Calculated properties

compound; system; functional; remark; result
m-zirconia; C substitutional on O complexed with a Ca substitutional on Zr, charge +4, at a 3-fold site of O, C1 symmetry, local vibrational mode: the highest of 4; r2SCAN; its lab check passed, but had no case like this; "¹²C→¹³C isotope shift of the harmonic frequency for the defect's C atom -43.0 cm-1; harmonic wavenumber shift Δν for ¹⁸O-for-¹⁶O substitution at one oxygen atom 1.27 Å from the defect's carbon -17.0 cm-1"
otherwise H-covered Si(001)-(2×1) with SB steps (nonrebonded); reaction Ga(CH3)3(g) → Ga(CH3)2* + CH3* (dissociative adsorption) at two neighbouring atoms of a step's edge (bare Si and bare Si), 4.73 nm² cell; RPBE//r2SCAN+rVV10; "not checked against measurements; its electronic state is in doubt"; precursor-state adsorption energy before reaction (negative = bound) 0.50 eV
α-AlF3(11-20); reaction Al(C2H5)2* + F* → Al vacancy + AlF(C2H5)2(g) at a top Al atom (originally bonded to 5 F), 1.39 nm² cell; ωB97M-V//r2SCAN+rVV10; "not checked against measurements; a state may be metastable"; etch product desorption energy 2.80 eV
reaction Ta((CH3)3CN)(N(CH3)2)* → Ta(N(CH3)2)* + (CH3)3CN* on Al-terminated Al3Ta(110) precovered with 17.2 Al per nm²; 1.4 nm² cell; rev-vdW-DF2; "this method puts whole depositions too far uphill; the surface itself rearranges; an adsorbed state may be short-lived"; reaction energy with each species adsorbed separately -0.22 eV
aluminum nitride; Ge substitutional on Al complexed with a Zr substitutional on Al, charge -1, spin 1/2, about Cs symmetry, nucleus: Zr with 4 N at 2.01 to 2.28 Å and 1 Ge at 2.60 Å, part of the defect and with the most spin; HSE06; "hardly checked against measurements for such a metal; the orbital term is left out, and may be large; the isotropic part lacks core polarization"; anisotropic component (A∥ − A_iso)/2 of the ⁹¹Zr hyperfine tensor 13.7 MHz
cubic diamond (carbon); substitutional S atom complexed with a H interstitial, charge -1, Cs symmetry, local vibrational mode: the 2nd highest of 3, a bend or wag of H across its bond to S; PBEsol at r2SCAN's lattice; -; harmonic vibrational wavenumber 1934 cm-1
beta-silicon nitride; Hf substitutional on Si, charge -2, no free-carrier scattering, 1e20 defects/cm³, averaged over directions; PBEsol (partly with r2SCAN force constants) + T-matrix and Boltzmann transport; "the same calculation in r2SCAN missed its lab check on dopants that give free carriers; the defect's scattering is probably a little low; this method makes the pure crystal's conductivity far too high"; LTC at 300 K with the defect modelled solely by changes in interatomic force constants 62.0 W/m·K
4H-silicon carbide; Sc substitutional on Si complexed with a F interstitial, 4H polytype, charge +1, spin 1/2, on the quasi-cubic site of Si, about Cs symmetry, nucleus: C with 3 Si at 1.82 to 1.85 Å and 1 Sc at 2.06 Å, 3.69 Å from the atom with the most spin, mean of 2 alike; PBEsol on HSE06 geometries; -; "¹³C Fermi contact term a 2.31 MHz; ¹³C anisotropic hyperfine parameter b (A∥ = a + 2b) 5.14 MHz; site spin magnetisation (Voronoi-cell integration) 0.051 electrons"
indium phosphide; Be substitutional on In complexed with an O substitutional on P, charge 0, atom: Be with 3 P at 2.14 Å, part of the defect; HSE06 ΔSCF on r2SCAN geometries; "such values missed their lab check, which had only other elements; one k-point can split like atoms by about 0.3 eV"; Be 1s core-level binding energy shift relative to substitutional Be on the In site in charge state -1 0.61 eV
Al(CH3)Cl2/Rh(100) adsorption system; -; r2SCAN+rVV10//rev-vdW-DF2; "the same calculation in rev-vdW-DF2 missed its lab check; some starts fell apart, so it may be short-lived"; "adsorption energy E_ads (negative = bound) -2.74 eV; ΔE_f [Al(s), CH4(g), HCl(g), H2(g) reference] -4.28 eV"
decomposition of surface-bound HCOOH to surface-bound CHOH and O on Ru(0001) with 2.9 coadsorbed PF3 per nm²; 1.02 nm² cell; r2SCAN+rVV10//rev-vdW-DF2; "the same calculation in rev-vdW-DF2 missed its lab check on clean surfaces' barriers; any barrier to entering the layer is left out"; energy of the activated complex relative to the reactant in the gas phase -0.36 eV
bare (010)-oriented β-Ga2O3 surface; C atom (bonded to H and 2 C) of intact adsorbed hexafluoroacetylacetone (enol), coverage 0.73 per nm²; r2SCAN on r2SCAN+rVV10 geometries; "the surface is metastable, as it has a lower form; at best metastable, as a reacted form is lower; a bond of the surface opens"; "Bader charge on C in the ground state 0.19 e; Bader atomic charge q(C) in the core-hole final state, hole charge counted -1.16 e; core-hole-induced increase in the adsorbate's Bader electron count (overestimates CT) 0.26"